DFT results

## YSi3 (I4/mmm, no. 139), Sn substituting for Si (site 2 of 2), substituted fraction x = 1/24
r2SCAN results
cell parameter a: 7.284 Å
c-axis length: 10.87 Å
average bond length at the dopant site (5 nearest neighbors): 2.736 Å
relative change in mean atomic volume: 2.147 %

## HgRb6S4 (P63mc, no. 186), N substituting for S (8-fold site), substituted fraction x = 1/16
HSE06 results
computed max. energy gap near E_F: 1.960 eV
computed energy separation between the highest filled and lowest empty states: 1.960 eV
total spin moment m_s of the cell: 1 μ_B
largest atomic spin magnetic moment: 0.810 μ_B

## Cr2PbK2O8 (R-3m, no. 166)
HSE06 results
computed max. energy gap near E_F: 3.622 eV
computed energy separation between the highest filled and lowest empty states: 3.622 eV

## GeS2 (I-42d), Fe substituting for Ge, 1 in 16
HSE06 results
computed max. energy gap near E_F: 1.313 eV
computed energy separation between the highest filled and lowest empty states: 0.875 eV
total spin moment m_s of the cell: 4 μ_B
largest atomic spin magnetic moment: 3.501 μ_B
measured: undoped GeS2 (amorphous): optical gap = 3.15 eV

## AlHf4C3 (P63/mmc, no. 194)
r2SCAN results
cell parameter a: 3.287 Å
c-axis length: 24.92 Å

## Pd13Te3 (Fd-3m)
HSE06 results
heat of formation: -0.41 eV per atom

## Ba3SSe2 (P-3m1, no. 164), N substituting for S, substituted fraction x = 1/4
PBEsol results
total spin moment m_s of the cell: 0.999 μ_B
largest atomic spin magnetic moment: 0.554 μ_B

## La2NiRuO6 (P21/c), (010) surface, 11.3 Å film
r2SCAN results
computed energy band gap: 0.40 eV

## ordered Sr1.5Ca0.5AuP (Cm, no. 8)
PET-OMat-S (machine-learned potential) results
arithmetic mean of the Voigt and Reuss shear moduli: 15.73 GPa
VRH-averaged elastic modulus E: 40.40 GPa
max. Γ phonon freq. (computed cell): 260.0 cm⁻¹
excess enthalpy over a mechanical mixture of R3m Sr2AuP and R3m Ca2AuP: 5.359 meV per atom
Voigt-Reuss-Hill Poisson ratio ν_VRH: 0.284
longitudinal sound velocity v_l (polycrystalline): 3.208 km s⁻¹

## Hf4ZnAlN2 (P-6m2)
HSE06 results
remark: doubtful: it includes the strain energy of another functional's geometry
heat of formation: -1.06 eV per atom

## BaIn2Te4 (I422), (100) surface, 16.9 Å film
r2SCAN+D3(BJ)-ATM results
computed energy band gap: 1.50 eV

## RbSr2BiO5 (Immm), N substituting for O (6-fold site), 1 in 20
SevenNet-0 (machine-learned potential) results
substitutional energy: 4.77 eV

## (11-20)-oriented In2PdIrMg4 surface (P-6m2, no. 187), film 6.9 angstroms in thickness
r2SCAN results
average nearest-neighbour interatomic distance: 2.680 Å
slab thickness between the outermost nuclei: 5.091 Å
closest atom–atom distance: 2.584 Å

## NbSe2Br2 (C2/m), sheet, 2 layers
r2SCAN+D3(BJ) results
conduction-band effective mass: 1.20 m₀

## TiTcCoSn (F-43m)
TASK results
N(E) within ~0.2 eV of E_F: 0.192 states/eV per atom
avg. Fermi velocity v_F: 1.748 10⁵ m/s

## InPdPtZr (F-43m, no. 216), neutral Zr antisite on the Pt site, supercell of 32 atoms
r2SCAN results
N(E) within ~0.4 eV of E_F: 0.588 states/eV per atom

## AsP5, neutral P-site vacancy (site 4 of 5) in a sheet, supercell of 30 atoms
HSE06 results
vertical height h between the lowest and highest atoms: 3.143 Å
mean radial shift ⟨Δr⟩ of the defect's first neighbours (negative if inward): 0.019 Å
largest host-atom relaxation distance: 0.424 Å

## (110)-oriented xenotime holmium orthophosphate surface, film 4.9 angstroms in thickness
r2SCAN results
largest atomic spin magnetic moment: 3.886 μ_B

## ordered Sr0.75Ca0.25Al2 (Cm, no. 8), neutral Al-site vacancy (site 1 of 4), supercell of 36 atoms
PBEsol results
N(E) within ~0.4 eV of E_F: 0.511 states/eV per atom

## ZnCaBa4 (P4/mmm, no. 123)
r2SCAN results
bulk modulus: 12 GPa

## Ag8Al (I4/mmm), (100) surface, 12.8 Å film
AM05 results
WF: 3.91 eV

## ZrHfSe3 (R-3, no. 148)
LDA results
remark: doubtful: it includes the strain energy of another functional's geometry
heat of formation: -1.37 eV per atom

## copper metasilicate (Pmma, no. 51), Li substituting for Cu, substituted fraction x = 1/8
r2SCANh results
remark: not the ground state
computed energy separation between the highest filled and lowest empty states: 0.300 eV
total spin moment m_s of the cell: 6 μ_B
largest atomic spin magnetic moment: 0.725 μ_B

## Zn2Be2MgS5 (R3m, no. 160)
SCAN+rVV10 results
remark: doubtful: it includes the strain energy of another functional's geometry
heat of formation: -1.18 eV per atom